Calculated properties

At the transition-state theory on r2SCAN+rVV10 (no better than guessing on published processes) level, the initial uptake of tricarbonyl(2,3-dimethylbutadiene)ruthenium with no inhibitor on bare Ru(0001) versus β-Si3N4(0001) with 6.0 Cl and 6.0 NH per nm² (precursor at 10 Pa) (remark: this method missed its lab check on sticking probabilities; first steps on ideal surfaces, not a film's selectivity; this approach missed its lab check on selectivity; uptake on Ru(0001) may be too high) shows a log10 of the uptake rate on Ru(0001) over that on chlorinated Si3N4 (150 °C) of 19.5, a log10 of the uptake rate on Ru(0001) over that on chlorinated Si3N4 (250 °C) of 16.6 and a log10 of the uptake rate on Ru(0001) over that on chlorinated Si3N4 (350 °C) of 14.6.